[HSE06] tetragonal Ru2Cu3 in I4/mmm: E_f = 0.3 eV per atom
[PET-OMAD-S (machine-learned potential)] cubic RuAl3 in Pm-3n: aggregate compressional wave velocity V_P = 6.573 km s⁻¹, polycrystalline shear wave velocity = 3.458 km s⁻¹, Debye temperature from elastic constants = 474.4 K
[PBEsol+SOC] cubic MnFe2Al in Fm-3m, constrained to the MnFe2Ga lattice: calculated bandgap = 0.0 eV
[r2SCAN] trigonal In2AlP3 in P3m1: volume = 24 Å³/atom
[HSE06] TiNbMoSi5 in P4/mmm: lowest ω_opt(Γ) (< 0 if imaginary) = -125.2 cm-1
[HSE06] tetragonal BaRhCoAs2 in I-4m2: elastic constant C33 = 109.6 GPa, elastic constant C44 = 49.68 GPa, polycrystalline Poisson's ratio ν (Hill average) = 0.246, aggregate compressional wave velocity V_P = 4.591 km s⁻¹, polycrystalline shear wave velocity = 2.663 km s⁻¹, Debye temperature from elastic constants = 324.1 K
[PET-OMat-S (machine-learned potential)] half-Heusler ErPtBi: E_f = -1.0 eV per atom
[GW (G₀W₀@r2SCAN)] Na2HgSe2 in I4/mmm: calculated bandgap = 2.8 eV
[HSE06] orthorhombic MgOsO4 in Pnc2: E_f = -1.5 eV per atom
[HSE06] HgZn3S2Se2 in Cmm2: volume = 23 Å³/atom
[PET-OMat-S (machine-learned potential)] Mg2C3 in Pnnm, -2.4% biaxial strain in the (001) plane: strain energy E_s = 8.503 meV atom⁻¹, average in-plane stress (tensile positive) = -4.421 GPa
[r2SCAN] K2UO4 in I4/mmm: lowest ω_opt(Γ) (< 0 if imaginary) = 99.66 cm-1, ⟨ε_∞⟩ = 3.562, mean long-wavelength refractive index = 1.887, signed birefringence (n_ε − n_ω) = -0.245